conversion of the ring species cyclo[CH(CH3)CH2CH2CH2CH2]* to cyclo[C(CH3)CH2CH2CH2CH2]* with release of H* onto Al/Sc-terminated Al3Sc(111)
functional: optB88-vdW//rev-vdW-DF2
remark: not checked against measurements
reaction energy (each species adsorbed separately): 0.43 eV

Mo(110) with 3.6 Cl per nm² on its terrace, etch step *MoCl4 + *Cl → MoCl5(g) (the Mo is an adatom, and takes Cl from the terrace), 1.12 nm² cell
functional: rev-vdW-DF2//r²SCAN+rVV10
remark: not checked against measurements; a structure isn't fully relaxed; its electronic state is in doubt
reaction energy (to the adsorbed product in its lowest form found): 1.06 eV